DFT results

Within ωB97M-V//ωB97X-D3(BJ), gaseous RuBr2(CO)4 (name: dibromotetracarbonylruthenium) is found to have a root-mean-square radius of the orbital occupied by the excess electron in the dissociated anion of 1.9 Å.